With rev-vdW-DF2, we obtain for an ordered monolayer of the phosphonic acid C12H27O3P (R-PO(OH)2 → RPO3H* + ½ H2, R = dodecyl) on bare Ti(0001) (3.85 molecules per nm², 2 per cell) (remark: this kind of calculation missed its lab check; r2SCAN+rVV10's magnetism here may be an artefact; such tilts were far too large; a packing that reacted further is lower, so the layer may not last; without spin, though the layer may be magnetic) a mean tilt angle θ of the tails relative to the surface normal of 46 °.
Calculations on a t-Hf0.5Zr0.5O2 (112) slab in vacuum (P42/nmc, 8 cation layers) (indexed with a = 3.6 Å, b = 3.6 Å, c = 5.2 Å, alternating Hf/Zr layers, coverage of 3 HCl per 37 Å² surface cell on each side) with one-shot HSE06 on r²SCAN+rVV10 orbitals and geometries (remark: not checked against measurements; it may have no barrier to the lower form; only metastable) yield a γ_surf (mean of both faces, relative to the crystal and free HCl at 0 K) of -0.23 J m⁻² and an energy with respect to the bulk monoclinic (P21/c) phase and isolated HCl at 0 K of 61.6 meV per cation.
With r²SCAN+rVV10, we obtain for the short-circuited TiN(111)/wz-Al0.67Sc0.33N(0001)/TiN(111) heterostructure with each electrode terminated by its Ti plane (8 cation planes thick, ordered alloy with zigzag chains of the rarer cation, rock-salt TiN strained to fit the film, abrupt single-domain model, polarized from bottom to top, with one added N atom in the top electrode, one per 55 Å², neutral cell, planes counted from the interface that the polarization points away from) (remark: not checked against measurements; the electrode is strained by up to 5.6%) an out-of-plane polar offset Δz(cation–anion) at cation plane 7 of 0.53 angstrom and an out-of-plane polar offset Δz(cation–anion) at cation plane 8 of 0.57 angstrom.
Calculations on one impact of a neutral 25 eV Ar atom on p(2×1)-O/Mo(110) with O at 0.5 ML in 3-fold hollow sites (normal incidence, aimed at a point 0.1 Å from the middle of the widest gap between the top atoms, trajectory passing 1.57 Å from a Mo atom 0.1 Å below the top and 1.60 Å from a Mo atom 0.1 Å below the top, slab at 0 K, depth measured down from the host's highest atom, negative above it) with r²SCAN molecular dynamics (remark: one trajectory, not a mean) yield a slab kinetic energy at 1.2 fs of 0.00 eV, a slab kinetic energy at 7.1 fs of 0.00 eV, a slab kinetic energy at 13 fs of 0.00 eV, a slab kinetic energy at 19.1 fs of 0.01 eV, a slab kinetic energy at 25.4 fs of 0.15 eV and a slab kinetic energy at 31.5 fs of 1.34 eV.
With HSE06, we obtain for Rh incorporated on the Al sublattice (Rh_Al) in ordered In0.75Al0.25As (P-43m) (ordered alloy) (remark: spin-orbit coupling matters here, and is left out; less sure for a partly filled d or f shell; a charge may not be stable) a (2+/1+) defect level above the top of the valence band of 0.12 eV and a (2+/1+) defect level below the bottom of the conduction band of 0.92 eV.
Calculations on an extra Ag atom in hydrogenated amorphous carbon (a-C:H) with 36% H (charge 0, mean over cells) with r²SCAN+rVV10 on r²SCAN geometries (remark: not checked against measurements; the glass is a bond-switching model; charge or spin leaves the guest in some cells; an electronic state is unsure; may be too low, as a lower state was found; a lower path may be missing) yield an activation barrier for moving 10 Å from the ground-state site of 1.33 eV.
Calculations on the B-Be pair (B_Ga–Be_i) in gallium mononitride (charge 0, C1 but nearly Cs symmetry, local vibrational mode: the 4th highest of 13) with r2SCAN yield a harmonic wavenumber of 848 cm-1 and a harmonic LVM frequency for ¹⁰B instead of ¹¹B at the defect B site of 851 cm-1.
Calculations on interstitial As in monoclinic HfO2 (P21/c) (charge +3, no free-carrier scattering, 1e20 defects/cm³, averaged over directions) with HSE06 (partly with r²SCAN force constants) + T-matrix and Boltzmann transport (remark: the same calculation in r2SCAN missed its lab check on dopants that give free carriers; the defect's scattering is probably a little low; the host's anharmonic force constants fit less well than usual) yield a lattice thermal conductivity κ_L at 200 K of 13.4 W/m-K, a lattice thermal conductivity κ_L at 400 K of 7.53 W/m-K and a lattice thermal conductivity κ_L at 600 K of 5.45 W/m-K.
With optB88-vdW//rev-vdW-DF2, we obtain for Al(CH3)3 adsorbed on the mixed aluminum/scandium-terminated (111) face of Al3Sc already covered with 8.6 CH3 species per square nanometer (1.16 nm² of surface per periodic cell) (remark: the same calculation in rev-vdW-DF2 missed its lab check on clean surfaces) an adsorbate binding energy (negative = attractive) of -0.78 eV.
With HSE06, we obtain for an O vacancy with added NH near the interface of Al2SiO5 on GaN(0001) (0.8 Å into amorphous Al2SiO5 from interface 1 (Ga face, (0001), of GaN)) (remark: one site in one model; a lower structure may be missing; not checked against measurements) a free-radical NH binding energy (positive for binding), total charge +2 unchanged of 2.87 eV, an E_b(NH) relative to the isolated NH radical, E_b > 0 if bound, E_F = E_V of GaN of 2.87 eV and an E_b relative to an isolated NH radical (positive if bound), E_F at midgap of GaN of 3.79 eV.
Calculations on the band of the Si-O stretch of OH bonded to Si (mixed with the bend of OH bonded to two Zn; one mode per cell) at the reacting site after the step O-SiH2(NEt2)* + H2O → O-SiH2(OH)* + HNEt2 (earlier: SiH2(NEt2)2 binds at O-H and loses NEt2 as HNEt2) on a-InGaZnO4 surface at a coverage of 6.9 OH/nm² (cell covering 1.2 square nanometres) with r²SCAN+rVV10 (remark: not checked against measurements; one small patch, and a learned potential made the glass; the product may have lower forms) yield an infrared intensity I_⊥ (per cell, field perpendicular to the surface plane) of 5.7 km/mol.
Calculations on Ir incorporated on the Ti sublattice (Ir_Ti) in titanium diboride (P6/mmm) with RPBE on r²SCAN geometries (remark: not checked against measurements; may not be converged with the cell's size) yield a defect formation energy of dissolved Ir, chemical potentials fixed by bulk Ir and bulk Ti of 4.90 eV.
Calculations on a Mo atom (bonded to 1 H at 1.81 Å and 10 Mo at 2.61 to 3.28 Å; bonded to the added H; in the electrode's outer plane) at interstitial H (1.6 Å into the monoclinic HfO2(010) from the electrode's outer plane) in a stack of monoclinic HfO2(010) between Mo(110) electrodes with 5.6 more O per nm² with r2SCAN (remark: one small model of the interface) yield a Bader charge on Mo in the ground state of 0.23 e.
Calculations on an antiparallel bilayer of MgCl2 on PtS2 midway between AbC AcB and AbC BaC stacking (sites lettered from the bottom, anions in capitals, strained to a common lattice) with HSE06-D3(BJ) on r²SCAN+rVV10 geometries (remark: not checked against measurements; sensitive to the layer spacing, which this method didn't relax) yield a total energy minus that of the AbC AcB-stacked structure of 18.52 meV per unit cell.
With r2SCAN, we obtain for an O atom (bonded to 2 In and 2 Zn; 3.97 Å from the defect) at an O vacancy with one H 4.2 Å away (charge +1; as H on metal; the missing O was bonded to 3 In and 1 Zn; the metals nearest to the vacant site are In at 2.0 Å, In at 2.3 Å, In at 2.5 Å, Zn at 2.6 Å and Zn at 2.6 Å) in amorphous In-Zn-O with In:Zn = 1:1 (remark: not checked against measurements; a learned potential made the glass; without the cell's charged background, about 0.2 eV higher per unit of positive charge; with the core hole its sign may differ) an initial-state O 1s core-level shift (CLS) from the mean O binding energy in the defect-free film of -0.47 eV and an initial-state O 1s core-level binding energy shift relative to the same atom in the defect-free structure of -0.01 eV.
Calculations on the aqueous reaction H3PO4 + Sn(OH)3(OSnF3) → SnF3(OP(O)(OH)2) + Sn(OH)4 (undissociated molecules at 1 mol/L in pure water, no explicit solvent) with DLPNO-CCSD(T)/CBS//B3LYP-D4 plus ωB97M-V/SMD solvation (remark: checked against only a few measurements) yield a Gibbs free energy change for the reaction at 25 °C of 11.6 kJ mol⁻¹.